DFT results

DFT-HSE06 run on an O vacancy with added 2 H near the interface of SiO2 on Si0.5Ge0.5(001) strained to Si, 0.3 Å into the Si0.5Ge0.5 from interface 1 (remark: one site in one model; this method missed its lab check) finished: isotropic part of the 29Si hyperfine tensor at the atom with the largest spin, charge state +1 = -450.9 MHz
DFT-HSE06 run on GaN, Be_{Ga}-Mg_{Ga}, charge -1, spin 1/2, about C1 symmetry, nucleus: Ga with 4 N at 1.94 to 1.96 Å, 3.44 Å from the atom with the most spin finished: integrated spin magnetization in the atom's Voronoi volume = -0.002 electrons, s-projected spin magnetization within the atom's PAW sphere = -0.001 electrons, PAW-sphere p spin population of the atom = -0.002 electrons, d-projected spin magnetization within the atom's PAW sphere = 0.001 electrons
LAK with a full core hole on r²SCAN geometries run on In-Ga-Zn oxide (amorphous, 1:4:1 metal atomic ratio), O atom (neighbours Ga at 1.85 Å (which has 4 O), Ga at 1.95 Å (5 O), In at 2.10 Å (5 O); 2.66 Å from the defect) at an O vacancy (charge 0; the missing O was bonded to 3 In and 1 Ga; nearest metals Ga at 1.6 Å, In at 1.8 Å, In at 2.6 Å, In at 2.7 Å and Ga at 3.2 Å), spectral broadening 1 eV, measured ZnO peak used as the energy calibration standard (remark: such values missed their lab check; a learned potential made the glass) finished: oxygen K-edge XAS onset (0.25 Mb cross-section threshold) = 532.02 eV, O K-edge XAS intensity-weighted average energy (IWAE, 528–548 eV) = 538.77 eV, X-ray absorption peak energy Ep (O K edge, 1st of 3 peaks) = 534.5 eV, energy position of oxygen K-edge XANES peak 2 of 3 = 539.2 eV, oxygen K-edge NEXAFS peak position (3rd peak out of 3) = 542.0 eV
PBEsol on r²SCAN geometries run on RhSi (space group Pnma), Ca migration by the vacancy mechanism, on Si's site, paired with a vacancy of Si, axes b < a < c (remark: the same calculation in r2SCAN missed its lab check; an upper bound) finished: diffusion activation energy at constant vacancy concentration = 0.75 eV
HSE06 ΔSCF on r²SCAN+rVV10 geometries run on bare a-Al2O3 surface, surface O atom (bonded to 3 Al; 1.3 Å below the adsorbate-free surface's top heavy atom) beside intact adsorbed pyridine, at a coverage of 0.90/nm² (remark: one small patch, and a learned potential made the glass; a bond of the surface opens) finished: binding energy Eb of the oxygen 1s level with respect to the vacuum level of the surface without adsorbates (calibrated to one measured line) = 536.99 eV, O 1s chemical shift referenced to the substrate's own O 1s line = 0.16 eV
DFT-r2SCAN run on diffusion of molybdenum atoms along the Σ9 coincidence-site-lattice symmetric tilt boundary (221)[1-10] in fcc rhodium (remark: this method missed its lab check) finished: energy penalty for substitutional occupancy by Mo relative to its most stable state there = 0.00 eV, E(Mo_Rh + V_Rh pair) − E(most stable Mo state there) = 1.47 eV, energy of the Mo interstitial/interstitialcy relative to the lowest-energy Mo configuration there = 2.06 eV
optB88-vdW//rev-vdW-DF2 run on dissociation of adsorbed NbF5 into adsorbed NbF4 and F on the Cl-covered, Si-terminated NbSi2(10-12) surface (7.8 Cl nm⁻²), slab cell with a surface area of 1.53 nm² (remark: the same calculation in rev-vdW-DF2 missed its lab check on clean surfaces' barriers; the layer has a lower arrangement that the search missed; the surface itself rearranges; counts from the reactant's rearranged layer; any barrier to entering the layer is left out) finished: TS energy vs. gas-phase reactant = -0.07 eV
DFT-r2SCAN run on CTa2 (space group P-3m1, No. 164), F_{i} center, p(HF) = p(H2) = 1 bar, assuming no compound formation (remark: not checked against measurements) finished: log10 of the fluorine solubility (atoms per host atom) at 100 °C = -29.7, log10 of the fluorine solubility (atoms per host atom) at 400 °C = -18.9, log10 of the fluorine solubility (atoms per host atom) at 800 °C = -13.8
r²SCAN molecular dynamics run on α-quartz SiO2(0001) with 9.7 geminal silanols/nm² and 2.8 added HCl/nm², one impact of a neutral 50 eV Ar atom, incident along the normal, on a line that passes 1.88 Å from Cl 2.1 Å above the top and 0.48 Å from H 0.6 Å above the top, slab at 0 K, depths below the host's highest atom, negative above it (remark: the total energy wasn't well conserved; one trajectory, not a mean) finished: E_kin of the projectile at 26.5 fs = 36.44 eV, E_kin of the projectile at 29.8 fs = 25.53 eV, E_kin of the projectile at 52.6 fs = 3.24 eV, E_kin of the projectile at 130.4 fs = 0.40 eV, E_kin of the projectile at 243.5 fs = 1.30 eV, E_kin of the projectile at 314.6 fs = 1.41 eV
rev-vdW-DF2 on r²SCAN+rVV10 geometries run on amorphous InGaZnO4, one Kr atom, at one cell's bottleneck, centred 1.64 Å from the nearest atom of the undisturbed glass, closest contact Kr to Zn 2.60 Å (remark: not checked against measurements; a learned potential made the glass; bonds of the glass change; the gas only turns or shifts at the saddle; one of the path's saddles is unconfirmed, so the barrier may be too low; a lower path may be missing) finished: gas permeation barrier, taken as the maximum insertion energy along the easiest path through the glass with respect to the free gas = 5.13 eV, diffusion barrier (highest point on the lowest-barrier path through the glass, relative to the lowest-energy site) = 3.83 eV
r²SCAN+rVV10 run on (2×1) phase of H-covered Si(001), band of the bend of SnH bonded to three Si (2 modes per cell) at the reacting site before the step H* + H* → H2(g) (at neighbouring atoms of two dimers in one row (Si-H and Sn-H)), 2.4 nm² per periodic cell finished: intensity-weighted mean harmonic frequency = 455 cm^-1, harmonic vibrational frequency upon H-to-D isotopic substitution = 325 cm^-1
PBEsol ΔSCF on r²SCAN geometries run on zinc-blende InP (space group F-43m), Cd on In's site next to interstitial H, charge 0, atom: Cd with 1 H at 2.14 Å and 3 P at 2.48 Å, part of the defect (remark: such values missed their lab check, which had only other elements; one k-point can split like atoms by about 0.3 eV) finished: ΔEB(Cd 3d) relative to Cd_In (q = -1) = 0.79 eV
rev-vdW-DF2 run on the reaction Ru(CH2CHCHCH2)(CO)3* + O* → Ru(CH2CHCHCH)(CO)3* + OH* on Ru(0001) precovered with 10.1 O per nm², 1.59 nm² cell (remark: this method missed its lab check on clean surfaces' barriers; the clean surface's cell may differ in width; it binds differently on the clean surface) finished: coverage-induced shift of the transition-state energy from its clean-surface value, both relative to the gas phase = 2.63 eV
r²SCAN+rVV10 run on bare tungsten (110) substrate, band of the symmetric C-H stretch of CH3 bonded to C (2 modes per cell) at the reacting site after the step Ru(dmbd)(CO)3 → Ru(dmbd)(CO)2* + CO* (dmbd = 2,3-dimethylbutadiene), 1.1 nm² per periodic cell (remark: not checked against measurements; the product may have lower forms) finished: infrared intensity per cell for polarization perpendicular to the surface = 2.8 km/mol
r²SCAN+rVV10 run on hydroxylated monoclinic HfO2(-111), with 2.3 terminal OH, 2.3 bridging OH and 2.3 H2O per nm², surface Hf atom (bonded to 6 O, and to Cl of the adsorbate; 2.4 Å below the adsorbate-free surface's top heavy atom) beside reacted HCl (split into Cl (on Hf) and H (on O)), coverage 0.76 per nm² (remark: other products may be lower) finished: minimum bond distance r_min(Hf–O) = 2.05 Å, longest Hf-O bond distance = 2.17 Å, r(Hf_surf–Cl_ads) = 2.67 Å
r²SCAN+rVV10 run on HfO2 in the antipolar Pbca structure, dual-substituted on the cation sublattice with 12.5% Y and 6.25% Mo, relaxed lattice parameters and positions (zero stress), one Hf26Y4Mo2O64 SQS, no configurational averaging finished: mean qB(Y) = 2.25 e, mean qB(Hf) = 2.73 e, mean qB(Mo) = 2.84 e, mean qB(O) = -1.34 e
optB88-vdW//rev-vdW-DF2 run on the reaction SiH2I2* → SiHI2* + H* on Si-terminated C54-TiSi2(111) precovered with 4.4 CH3CH(CH3)O per nm², 1.36 nm² cell (remark: the same calculation in rev-vdW-DF2 missed its lab check on clean surfaces' barriers; the surface itself rearranges; the layer rearranges into a lower form than its reference; an adsorbed state may be short-lived; the layer has a lower arrangement that the search missed; counts from the reactant's rearranged layer; the top may be too high, as its layer is in a higher form than the reactant's; the search may have missed a lower arrangement of the layer) finished: intrinsic activation energy of the surface step, from the adsorbed reactant = 2.11 eV
r²SCAN + defect scattering theory run on AlZr3 (space group Pm-3m, No. 221), N_{i}-V_{Zr} (remark: not checked against measurements) finished: dilute-limit defect resistivity per at.% = 50.8 μΩ cm per at.%
RPBE//rev-vdW-DF2 run on the reaction Mo((CH3)3CN)2Cl2* + Zn* → Mo((CH3)3CN)2Cl* + ZnCl* on Mo(110) precovered with 14.3 Zn per nm², 1.75 nm² cell (remark: the clean surface was searched harder than the layer) finished: coverage-induced shift of the transition-state energy from its clean-surface value, both relative to the gas phase = 3.47 eV
r²SCAN molecular dynamics run on aluminum (111) (clean starting surface, added hydrogen coverage 7.3 nm⁻²), recoil ejection of AlH from the surface, AlH launched outward along the surface normal as a whole with 3.967 eV, one trajectory, 2 Al-Al and 3 Al-H bonds to the substrate, Al 1.58 Å under the highest atom, 0.83 nm² surface cell, 0 K (remark: the fragment may still share charge with the slab where its flight was stopped) finished: potential energy gain after 10.15 fs = 0.45 eV, potential energy gain after 21.87 fs = 1.35 eV, potential energy gain after 37.5 fs = 2.16 eV, potential energy gain after 55.28 fs = 2.63 eV, potential energy gain after 72.87 fs = 3.01 eV
DFT-r2SCAN run on Si dangling bond (two O neighbors and one Si neighbor) near the interface between SiO2 and Si0.75Ge0.25(110) pseudomorphically strained to Si, 1.4 Å into the amorphous SiO2 from interface 1, total charge 0, reaction: Si-Cl + H2O → Si-OH + HCl (remark: one path at one site in one model; a higher saddle may be missing; not checked against measurements) finished: activation energy of the forward reaction = 1.04 eV, back-reaction barrier, Eb,rev = 1.07 eV
DFT-r2SCAN run on Zr-doped layered hexagonal AlN with charge-compensating cation vacancies (Zr on 6.25%, vacancies on 2.08% of cation sites), layers held flat, on a wurtzite-phase (0001) template at +1% epitaxial strain, single quasirandom Al44Zr3N48 supercell (remark: not checked against measurements) finished: energy relative to the wurtzite film = 269.0 meV per formula unit
r²SCAN+rVV10 run on Ga- and V-codoped o-HfO2 (Pca2₁), Ga at 9.38% and V at 9.38% of the cation sublattice, relaxed lattice parameters and positions (zero stress), one Hf26Ga3V3O64 SQS, no configurational averaging finished: mean Born dynamical charge of Ga = 3.50 e, mean Born dynamical charge of Hf = 5.27 e, mean Born dynamical charge of V = 5.48 e, mean Born dynamical charge of O = -2.56 e
DFT-HSE06 run on β-Si3N4 (space group P63/m), C on N's site next to a vacancy of N, on the N site with 3 Si neighbours at a mean 1.73 Å and the N site with 3 Si neighbours at a mean 1.74 Å, net spin 1 μB at charge -1 and 0 μB at charge -2, in a metastable form at charge -2 (remark: the pair isn't bound at some charges; such values missed their lab check) finished: ΔE_rel at q = -1, initial geometry q = -2 = 1.08 eV, HR factor, q = -1, starting at the q = -2 geometry = 26, energy of the effective phonon mode at charge -1, 1D configuration coordinate for the -1/-2 transition = 36 meV, ΔE_rel at q = -2, initial geometry q = -1 = 1.07 eV, HR factor, q = -2, starting at the q = -1 geometry = 23, energy of the effective phonon mode at charge -2, 1D configuration coordinate for the -1/-2 transition = 41 meV